Formula; Symmetry; System; Functional; Remark; Result
zirconium trialuminide; I4/mmm, #139; freestanding 1.27-nm-thick (110)-oriented thin film, D0_23 structure, 9-layer slab, both surfaces Al-terminated; r2SCAN meta-GGA; this method missed its lab check on elements' work functions; work function 4.14 eV
initially bare NbN(100), after adsorbing 5.2 H per nm²; -; 0.78 nm² cell; rev-vdW-DF2//r2SCAN+rVV10; a rebuilt layer, which a real surface needn't reach; "work function 3.75 eV; change in work function from the unmodified surface 0.19 eV"
initially clean Ru(0001) after adsorption of 1.3 I atoms per nm²; -; lateral cell area of 0.76 nm²; r2SCAN+rVV10; this method missed its lab check on level shifts; "work function 4.70 eV; change in work function from the unmodified surface -0.38 eV"
an adlayer of AlCl on Al/Ru-terminated RuAl(110); -; 1.01 nm² cell; rev-vdW-DF2; -; "work function (1.0 per nm²) 5.37 eV; mean Bader charge per adsorbate (1.0 per nm²) 0.88 e; work function (7.9 per nm²) 5.65 eV; mean Bader charge per adsorbate (7.9 per nm²) 0.99 e; work function (8.9 per nm²) 5.58 eV; mean Bader charge per adsorbate (8.9 per nm²) 1.01 e"
ScAl; Pm-3m, #221; free-standing [110] NW (diameter 1.01 nm), wire stoichiometry Al10Sc10, 20 atoms in the 1D unit cell; PBEsol on rescaled r2SCAN geometries; this method missed its lab check on elements' work functions; work function 3.53 eV
initially bare (100) surface of ZrN after replacing 7.2 N per nm² with 3 F each; -; lateral cell area of 0.84 nm²; r2SCAN+rVV10; a rebuilt layer, which a real surface needn't reach; "work function 5.05 eV; change in work function from the unmodified surface 2.76 eV"
CH3C* on Al/Cu-terminated θ-CuAl2(101); -; simulation cell of 1.41 nm² in the surface plane; rev-vdW-DF2; the surface itself rearranges; "work function (2.8 per nm²) 4.30 eV; mean Bader charge per adsorbate (2.8 per nm²) -1.69 e; work function (4.3 per nm²) 4.23 eV; mean Bader charge per adsorbate (4.3 per nm²) -1.73 e; work function (5.7 per nm²) 4.23 eV; mean Bader charge per adsorbate (5.7 per nm²) -1.68 e"
rearranged form of bare C54-TiSi2(001), after adsorbing 23.0 F per nm²; -; lateral cell area of 1.57 nm²; r2SCAN+rVV10; "a rebuilt layer, which a real surface needn't reach; r2SCAN+rVV10's magnetism here may be an artefact"; "work function 5.68 eV; change in work function from the unmodified surface 1.18 eV"
triniobium aluminide; Pm-3n, #223; free-standing [111] NW (diameter 0.77 nm), wire stoichiometry Al6Nb18, 24 atoms in the 1D unit cell; r2SCAN meta-GGA; "this method missed its lab check on elements' work functions; magnetic here, unlike the bulk, perhaps spuriously"; work function 3.49 eV
adlayer of Me-amd on Al-terminated Ni2Al3(10-11); -; 1.21 nm² cell, Me-amd: N,N'-dimethylacetamidinate; rev-vdW-DF2; -; "work function (0.8 per nm²) 2.98 eV; mean Bader charge per adsorbate (0.8 per nm²) -0.98 e; work function (1.7 per nm²) 2.41 eV; mean Bader charge per adsorbate (1.7 per nm²) -1.00 e; work function (2.5 per nm²) 2.07 eV; mean Bader charge per adsorbate (2.5 per nm²) -1.01 e"
adlayer of COD on Rh(100); -; 1.16 nm² cell, cod: 1,5-cyclooctadiene; rev-vdW-DF2; -; "work function (0.9 per nm²) 4.41 eV; mean Bader charge per adsorbate (0.9 per nm²) -0.15 e; work function (1.7 per nm²) 3.92 eV; mean Bader charge per adsorbate (1.7 per nm²) -0.24 e; work function (3.4 per nm²) 4.17 eV; mean Bader charge per adsorbate (3.4 per nm²) -0.17 e"
atomic N overlayer on the Si-Ti co-terminated (0001) face of Ti5Si3; -; simulation cell of 1.44 nm² in the surface plane; rev-vdW-DF2; the program warned about an electronic state; "work function (0.7 per nm²) 4.57 eV; mean Bader charge per adsorbate (0.7 per nm²) -1.76 e"
clean (100) surface of cubic TaN after uptake of 15.6 H atoms/nm²; -; lateral cell area of 0.77 nm²; r2SCAN+rVV10; "a rebuilt layer, which a real surface needn't reach; r2SCAN+rVV10's magnetism here may be an artefact; the slab may be too thin; the starting surface has a lower form"; "work function 4.80 eV; change in work function from the unmodified surface 1.67 eV"
titanium mononitride; Fm-3m, #225; free-standing [110] NW (diameter 1.84 nm), wire stoichiometry Ti42N42, 84 atoms in the 1D unit cell; PBEsol on rescaled r2SCAN geometries; this method missed its lab check on elements' work functions; work function 4.14 eV
nickel; Fm-3m, #225; freestanding 1.4-nm-thick (111)-oriented thin film, thickness of 7 atomic planes; RPBE on rescaled PBEsol geometries; this method missed its lab check on elements' work functions; work function 4.82 eV
(110) face of W carrying half a monolayer of O adatoms in threefold hollows with 2×1 periodicity, following adsorptive uptake of 14.2 Cl per nm²; -; lateral cell area of 1.13 nm²; r2SCAN+rVV10; "a rebuilt layer, which a real surface needn't reach; this method missed its lab check on level shifts"; "work function 5.75 eV; change in work function from the unmodified surface 0.63 eV"
HfN; Fm-3m; free-standing 1.35 nm thick (100) film, 6 atomic layers; RPBE on rescaled r2SCAN geometries; this method missed its lab check on elements' work functions; work function 2.08 eV
Al3Ir; P63/mmc, #194; free-standing [0001] NW (diameter 0.82 nm), wire stoichiometry Al20Ir7, 27 atoms in the 1D unit cell; PBEsol on rescaled r2SCAN geometries; "this method missed its lab check on elements' work functions; partly reconstructed from the ideal cut"; work function 4.36 eV
initially clean Ag(111) after adsorption of 3.5 F atoms per nm²; -; lateral cell area of 0.86 nm²; r2SCAN+rVV10; this method missed its lab check on level shifts; "work function 5.57 eV; change in work function from the unmodified surface 1.07 eV"
initially clean Ir(111) after adsorption of 15.7 O atoms per nm²; -; lateral cell area of 0.76 nm²; rev-vdW-DF2//r2SCAN+rVV10; "a rebuilt layer, which a real surface needn't reach; r2SCAN+rVV10 missed its lab check on level shifts"; "work function 6.71 eV; change in work function from the unmodified surface 0.94 eV"
initially clean Nb(110) after adsorption of 19.6 F atoms per nm²; -; lateral cell area of 0.92 nm²; r2SCAN+rVV10; "a rebuilt layer, which a real surface needn't reach; this method missed its lab check on level shifts"; "work function 5.82 eV; change in work function from the unmodified surface 1.13 eV"
tantalum monocarbide; Fm-3m, #225; freestanding 2.97-nm-thick (111)-oriented thin film, 23-layer slab, Ta-terminated on both sides; PBEsol on rescaled r2SCAN geometries; this method missed its lab check on elements' work functions; work function 4.81 eV
initially clean Au(100) after adsorption of 8.9 I atoms per nm²; -; lateral cell area of 1.34 nm²; rev-vdW-DF2//r2SCAN+rVV10; "a rebuilt layer, which a real surface needn't reach; r2SCAN+rVV10 missed its lab check on level shifts"; "work function 5.89 eV; change in work function from the unmodified surface 0.59 eV"
tungsten monocarbide; P-6m2, #187; freestanding 0.71-nm-thick (0001)-oriented thin film, 5 atomic layers, W-terminated on both sides, ordered N adlayer of 6.8 atoms/nm² on the top surface; r2SCAN meta-GGA; this method missed its lab check on elements' work functions; work function (mean of the top and bottom faces) 5.54 eV
PtAl; P213, #198; freestanding 0.73-nm-thick (100)-oriented thin film, 6-atomic-layer slab, both surfaces Al/Pt-terminated and cut 0.92 Å above the next Al/Pt layer, ordered H adlayer on the top surface at 4.2 atoms/nm²; RPBE on rescaled r2SCAN geometries; this method missed its lab check on elements' work functions; work function (mean of the top and bottom faces) 4.64 eV
Cu2Al3; P-3m1; free-standing 0.41 nm thick (11-20) film, 2 atomic layers; RPBE on rescaled r2SCAN geometries; this method missed its lab check on elements' work functions; work function 4.32 eV